Simulation summary

| formula | case | theory | remark | result |
|---|---|---|---|---|
| amorphous Si3N4 with 4.3 NH2 and 4.3 NH per nm² | reaction C3H7Cl2Si* + H2O → C3H8Cl2OSi + H* at a full inhibitor layer of trichloro(propyl)silane (bound by Si(nPr)Cl3 + H* → SiC3H7Cl2* + HCl; 2.6 per nm²), 1.16 nm² cell, gas at 10 Pa | transition-state theory on ωB97M-V//r2SCAN+rVV10 | r2SCAN+rVV10 missed its lab check on layers' densities and losses; a higher saddle may lie on the way; its edge-sharing tetrahedra may be unusually reactive; one patch of a glass that a learned potential made; the loss may only thin the layer; the slab has a lower form | log10 of the net turnover frequency in s⁻¹ at 150 °C, neglecting competing reactions -10.1; log10 of the net turnover frequency in s⁻¹ at 250 °C, neglecting competing reactions -8.0; log10 of the net turnover frequency in s⁻¹ at 350 °C, neglecting competing reactions -6.6; log10 of the net turnover frequency in s⁻¹ at 450 °C, neglecting competing reactions -5.6 |
| shorted metal-ferroelectric-metal structure of Pca2_1 Hf$_{0.5}$Zr$_{0.5}$O$_{2}$(001) with Rh(110) as top and bottom electrodes | 8 cation planes thick, ordered alloy, fcc Rh strained to fit the film, abrupt single-domain model, polarization counted from cubic fluorite, polarized from bottom to top, with one O vacancy in the outermost layer at the bottom interface, one per 79 Å², neutral cell, planes counted from the interface that the polarization points away from | r2SCAN+rVV10 | not checked against measurements | out-of-plane component of the cation–anion relative polar displacement for cation layer 2 0.31 Å; out-of-plane component of the cation–anion relative polar displacement for cation layer 3 0.32 Å; out-of-plane component of the cation–anion relative polar displacement for cation layer 4 0.32 Å; out-of-plane component of the cation–anion relative polar displacement for cation layer 5 0.32 Å; out-of-plane component of the cation–anion relative polar displacement for cation layer 6 0.33 Å; out-of-plane component of the cation–anion relative polar displacement for cation layer 7 0.35 Å |